Calculated properties

HSE06 gives monoclinic PbBiFeMoO₆F (Cc, monoclinic) a calculated least direct gap of 1.96 eV.
r2SCAN gives tetragonal MnRuCu₃As (P4/nmm, tetragonal) (remark: the magnetic order is undecided) a net moment of 0.00 μB per atom.
r²SCAN+U gives SrFe2O3(O2) (Amm2) a calculated least direct gap of 2.49 eV.
r2SCAN predicts that monoclinic LiTlCd₃Zn₇Co₂S₁₃ (Cm, monoclinic) has a largest atomic moment of 2.35 μB, a magnetisation of 0.00 T and a lead of parallel spins over the best other order of -79.4 meV per magnetic atom.
r²SCAN+rVV10 predicts that monoclinic Ru₄Si₅O₂₀ (C2, monoclinic) has a density of 4.29 g/cm³ and a cohesive energy of 5.78 eV/atom.
r2SCAN predicts that tetragonal Fe₂Ga₂Ge₃ (P-4m2, tetragonal) (remark: the magnetic order is undecided) has a net moment of 0.73 μB per atom.
r²SCAN+DMFT at 600 K with a fixed double counting, paramagnetic predicts that hexagonal HfFeP (P-62m, hexagonal) (double counting: fixed, bands: r2scan, kelvin: 600) has a paramagnet's gap by DMFT of 0.0 eV.
r2SCAN predicts that tetragonal Sr₅Sn₂Ge (I4/m, tetragonal) has a net moment of 0.12 μB per atom.